Formula & Symmetry & Functional & Bulk modulus B [GPa] \\
\hline
BiSbTe2Se & R3m, no. 160 & PBE+D3(BJ) & 40 \\
Mg4SnGeSi2N8 & P1, no. 1 & MACE-MPA-0 (machine-learned potential) & 145 \\